[HSE06 on r²SCAN geometries] non-crystalline In₂O₃, O atom (bonded to 3 In at 2.07 to 2.11 Å) (the higher in coupling of 2 such), pristine, quenched model 7 (remark: such values missed their lab check; a learned potential made the glass): ¹⁷O quadrupolar coupling constant C_Q = 5.11 MHz
[LAK on r²SCAN geometries] amorphous In-Zn oxide (In:Zn = 1:1), O atom (bonded to 4 Zn; 3.52 Å from the defect) at an O vacancy (charge +2; the missing O was bonded to 1 In and 3 Zn; nearest metals In at 1.9 Å, Zn at 2.2 Å, Zn at 2.6 Å, Zn at 3.0 Å and Zn at 3.3 Å) (remark: such values missed their lab check; a learned potential made the glass; includes a lasting rearrangement of the glass): ¹⁷O quadrupolar coupling constant C_Q = 2.22 MHz
[r2SCAN] amorphous indium gallium zinc oxide with an atomic ratio of In:Ga:Zn = 4:1:1, O atom (neighbours Ga at 1.85 Å (which has 4 O), In at 2.06 Å (5 O), In at 2.14 Å (5 O); 2.33 Å from the defect) at an O vacancy (charge +2; the missing O was bonded to 2 In and 1 Ga; nearest metals In at 2.5 Å, Ga at 2.6 Å, In at 2.6 Å, In at 3.2 Å and In at 3.5 Å) (remark: such values missed their lab check; a learned potential made the glass): ¹⁷O quadrupolar coupling constant C_Q = 5.56 MHz, quadrupolar asymmetry parameter η_Q = 0.13
[HSE06 on r²SCAN geometries] amorphous Ga2O3, O atom (bonded to 3 Ga at 1.82 to 1.95 Å), defect-free, quenched sample 6 (remark: such values missed their lab check; a learned potential made the glass): ¹⁷O quadrupolar coupling constant C_Q = 4.80 MHz
[HSE06 on r²SCAN geometries] amorphous indium gallium zinc oxide with an atomic ratio of In:Ga:Zn = 2:1:1, O atom (bonded to 2 In and 1 Ga; 3.99 Å from the defect) at an O vacancy holding one H (charge -1; as H on metal; the missing O was bonded to 1 In, 1 Ga and 1 Zn; nearest metals Ga at 1.5 Å, In at 1.8 Å, Zn at 2.1 Å, In at 3.6 Å and In at 3.6 Å) (remark: such values missed their lab check; a learned potential made the glass; it may ionize in a larger cell; metals trap two of the electrons, and in HSE06 such forms are almost never as stable as charge +1): ¹⁷O quadrupolar coupling constant C_Q = 5.35 MHz
[HSE06 on r²SCAN geometries] amorphous ternary oxide containing indium and zinc in a mole ratio of 1 to 5, O atom (bonded to 2 In and 2 Zn; to 2 In and 1 Zn without the defect; 3.75 Å from the defect) at interstitial H (charge +1; as a hydroxyl; nearest metals Zn at 2.4 Å, Zn at 2.4 Å, Zn at 2.5 Å, In at 2.7 Å and Zn at 2.7 Å) (remark: such values missed their lab check; a learned potential made the glass): ¹⁷O quadrupolar coupling constant C_Q = -3.32 MHz
[HSE06 on r²SCAN geometries] amorphous ternary oxide containing indium and gallium in a mole ratio of 3 to 1, O atom (bonded to 4 In; 3.53 Å from the defect) at interstitial H (charge +1; as a hydroxyl; nearest metals In at 2.7 Å, In at 2.7 Å, In at 2.8 Å, In at 2.9 Å and In at 3.0 Å) (remark: such values missed their lab check; a learned potential made the glass; includes a lasting rearrangement of the glass): ¹⁷O quadrupolar coupling constant C_Q = -1.24 MHz
[LAK on r²SCAN geometries] amorphous ternary oxide containing indium and zinc in a mole ratio of 5 to 1, O atom (bonded to 3 In and 1 Zn; 3.01 Å from the defect) at an O vacancy (charge +2; the missing O was bonded to 2 In and 1 Zn; nearest metals Zn at 2.3 Å, In at 2.5 Å, In at 2.9 Å, Zn at 3.2 Å and In at 3.2 Å) (remark: such values missed their lab check; a learned potential made the glass): ¹⁷O quadrupolar coupling constant C_Q = 1.44 MHz
[r2SCAN] amorphous ternary oxide containing gallium and zinc in a mole ratio of 1 to 5, O atom (bonded to 4 Zn at 1.94 to 2.06 Å) (the higher in coupling of 2 such), pristine, quenched model 4 (remark: such values missed their lab check; a learned potential made the glass): ¹⁷O quadrupolar coupling constant C_Q = 3.11 MHz, quadrupolar asymmetry parameter η_Q = 0.10
[LAK on r²SCAN geometries] amorphous indium gallium zinc oxide with an atomic ratio of In:Ga:Zn = 3:2:1, O atom (bonded to 4 In; 3.95 Å from the defect) at an O vacancy holding one H (charge -1; as H on metal; the missing O was bonded to 2 In, 1 Ga and 1 Zn; nearest metals Ga at 2.1 Å, In at 2.1 Å, Zn at 2.5 Å, In at 2.5 Å and In at 3.6 Å) (remark: such values missed their lab check; a learned potential made the glass; metals trap two of the electrons, and in HSE06 such forms are almost never as stable as charge +1; includes a lasting rearrangement of the glass): ¹⁷O quadrupolar coupling constant C_Q = -2.07 MHz
[r2SCAN] amorphous indium gallium zinc oxide with an atomic ratio of In:Ga:Zn = 3:1:2, O atom (bonded to 1 In and 3 Zn; 3.23 Å from the defect) at an O vacancy with one H 4.0 Å away (charge -1; as H on metal; the missing O was bonded to 2 In and 2 Zn; the metals nearest to the vacant site are In at 1.3 Å, In at 1.7 Å, In at 2.8 Å, Zn at 3.8 Å and Ga at 3.8 Å) (remark: such values missed their lab check; a learned potential made the glass; metals trap two of the electrons, and in HSE06 such forms are almost never as stable as charge +1): ¹⁷O quadrupolar coupling constant C_Q = -2.54 MHz, quadrupolar asymmetry parameter η_Q = 0.89
[HSE06 on r²SCAN geometries] amorphous ternary oxide containing indium and gallium in a mole ratio of 1 to 1, O atom (bonded to 2 In and 2 Ga; to 1 In and 2 Ga without the defect; 2.90 Å from the defect) at interstitial H (charge -1; as a hydroxyl; nearest metals Ga at 2.4 Å, Ga at 2.6 Å, Ga at 2.6 Å, In at 2.7 Å and In at 3.4 Å) (remark: such values missed their lab check; a learned potential made the glass; metals trap two of the electrons, and in HSE06 such forms are almost never as stable as charge +1): ¹⁷O quadrupolar coupling constant C_Q = -3.37 MHz
[r2SCAN] amorphous In-Ga-Zn oxide (In:Ga:Zn = 5:1:6), O atom (bonded to 1 Ga and 2 Zn at 1.79 to 1.97 Å), defect-free, quenched sample 6 (remark: such values missed their lab check; a learned potential made the glass): ¹⁷O quadrupolar coupling constant C_Q = 4.33 MHz, quadrupolar asymmetry parameter η_Q = 0.45
[HSE06 on r²SCAN geometries] amorphous ternary oxide containing gallium and zinc in a mole ratio of 2 to 1, O atom (bonded to 1 Ga and 3 Zn at 1.88 to 2.47 Å), pristine, quenched model 3 (remark: such values missed their lab check; a learned potential made the glass): ¹⁷O quadrupolar coupling constant C_Q = 3.46 MHz
[LAK on r²SCAN geometries] amorphous ternary oxide containing indium and gallium in a mole ratio of 1 to 2, O atom (bonded to 2 In and 1 Ga; 2.67 Å from the defect) at interstitial H (charge -1; as a hydroxyl; nearest metals Ga at 2.5 Å, In at 2.6 Å, Ga at 2.8 Å, In at 2.9 Å and Ga at 2.9 Å) (remark: such values missed their lab check; a learned potential made the glass; metals trap two of the electrons, and in HSE06 such forms are almost never as stable as charge +1; includes a lasting rearrangement of the glass): ¹⁷O quadrupolar coupling constant C_Q = 4.53 MHz
[r2SCAN] amorphous indium gallium zinc oxide with an atomic ratio of In:Ga:Zn = 10:1:1, O atom (bonded to 4 In; 3.72 Å from the defect) at interstitial H (charge -1; as H on metal; nearest metals Ga at 1.6 Å, In at 2.9 Å, In at 3.1 Å, Zn at 3.2 Å and In at 3.3 Å) (remark: such values missed their lab check; a learned potential made the glass; the structure isn't a minimum in HSE06; usually not the lowest form at this charge): ¹⁷O quadrupolar coupling constant C_Q = 2.51 MHz, quadrupolar asymmetry parameter η_Q = 0.68